Computed values

We ran MACE-MPA-0 (machine-learned potential) on ZrAgAl [P-6m2] (-0.75% uniaxial strain along [0001]) and found that its lowest optical phonon frequency at Γ (imaginary shown as negative) is 93.30 cm⁻¹. In experiments on AlSb (F-43m), the cohesive energy is 3.6 eV per atom. When B3 aluminium antimonide is calculated with AFQMC, the atomization energy per atom is 3.486 eV per atom. When HfTaNi4Si4 [Cmmm] is calculated with HSE06, the formation energy per atom is -0.7 eV per atom. When PbZrBa2O6 [Fm-3m, no. 225] (-0.5% uniaxial strain along [111]) is calculated with HSE06, the calculated direct band gap is 3.920 eV. We ran DD-RSH-CAM on Cd4BeSe3Te2 [Imm2, no. 44] and found that its calculated direct band gap is 1.704 eV. We ran PBEsol on B2 RuGa [Pm-3m] and found that its incompressibility is 228 GPa. When TiNa2TeO6 [R3, no. 146] (-2.4% biaxial strain in the (0001) plane) is calculated with PBEsol, the strain energy per atom is 12.99 meV/atom and the avg. in-plane stress (+ = tension) is -7.087 GPa. Experimentally, SrClI (phase not stated) has a density of 4.1 g/cm³ (Eu2+-doped). We ran r2SCAN on SrClI [P4/nmm, no. 129] and found that its crystal density is 4.320 g/cm3, its mean NN distance is 3.158 Å, its lattice parameter along the a axis is 4.816 Å, its unit cell dimension c is 8.285 Å and its ⟨d⟩ from the Cl site to its 12 NNs is 3.418 Å. When SnCd4S5 [I4/mmm, no. 139] (at 2 GPa) is calculated with rev-vdW-DF2, the DOS within ~0.2 eV of EF is 0.116 states/eV per atom. We ran HSE06 on CuNi2Ru [P-6m2, no. 187] (+1% biaxial strain in the (11-20) plane) and found that its calculated VBM–CBM gap is 0.0 eV. When Ni2Ce3O6 [I4/mmm, no. 139] is calculated with PBEsol, the DOS within ~0.4 eV of EF is 1.457 states/eV per atom, the spin polarisation in the vicinity of the Fermi level is 49.82 % and the largest on-site spin moment is 0.483 μ_B. When Hg4SSe2Te [P3m1, no. 156] is calculated with CAM-B3LYP, the calculated VBM–CBM gap is 1.3 eV. When V2HfS4Se2 [P-3m1, no. 164] is calculated with r2SCAN+rVV10, the lowest optical phonon frequency at Γ (imaginary shown as negative) is 23.46 cm⁻¹. We ran PBEsol on AlGaIn4P2As4 [P1, no. 1] and found that its incompressibility is 63 GPa. We ran PBEsol on PuCl3 (plutonium(III) chloride) [P6_3/m, no. 176] (remark: doubtful) and found that its calculated VBM–CBM gap is 0.0 eV. When Sn2HfGeO8 [Cmm2, no. 35] is calculated with DSH, the calculated direct band gap is 4.922 eV.